First-principles data

Crystal, Functional, Remark, "O vacancy filling energy standard deviation across sites (½Cl2 as the source, initial charge +2, final charge +1, Fermi energy at the CBM) [eV]"
Cl on O's site in amorphous InGaZnO4 of low density (5.24 g/cm³), DFT-HSE06, a learned potential made the glass; not checked against measurements, 0.44